Cu3Au-type Pt3Sn, Pt-site Ag (Ag(Pt)), 1 in every 24 substituted by LDA -> DOS near EF (about ±0.4 eV) 0.295 states/eV per atom
Sr2CaRuO6 (space group P21/c), Bi substituting for Ru, 1 in 4 by PBEsol -> substitution energy E_sub 0.76 eV
Cs3F2Cl (space group P-3m1), (11-20) surface, 11.0 Å film by PBEsol -> ionisation energy 5.16 eV
Mo3 Re1 S6 Se2 (space group #25), neutral S-on-Se antisite defect (S(Se)), 24 atoms/cell by r²SCAN+D3(BJ) -> average outward relaxation of the first-neighbor shell around the defect -0.026 angstrom
Pd4 Rh1 Y5 (space group #123), (110) facet, thickness t = 4.9 Å by r2SCAN -> mean nearest-neighbour distance 2.770 angstrom, vertical distance between the film's topmost and bottommost nuclei 2.589 angstrom, minimum atomic pair distance r_min 2.717 angstrom
cadmium(II) iodide (CdI2) (space group #164), atomically thin sheet, layer number N = 1 by mBEEF -> ionisation energy 6.92 eV
MgO (space group Fm-3m), Se substituting for Mg, 1 in 27 by PBEsol -> total magnetization of the cell 2 μB, largest single-site spin moment (m_max) 0.651 μB
As3 B5 Sb2 (space group #5), (100) facet, thickness t = 11.7 Å by HISS -> computed lowest direct band-gap energy E_dir 0.859 eV
Ge2 Ni1 Sr2 (space group #12), neutral missing Ni atom (v(Ni)), 30-atom host supercell, chemical potentials taken from the elemental phases by SOGGA11 (remark: doubtful: it includes the strain energy of another functional's geometry) -> formation enthalpy 1.40 eV
Hf1 N4 Nb1 Ta2 (space group #156) by r²SCAN+SOC -> DOS near EF (about ±0.2 eV) 0.204 states/eV per atom
Fe1 Pt4 Zn1 (space group #123), (110) facet, thickness t = 3.9 Å by HSE06 -> computed energy band gap 0.00 eV
Ca2 La1 Ni8 Sr1 (space group #160) by SevenNet-0 (machine-learned potential) -> bulk elastic modulus 92 GPa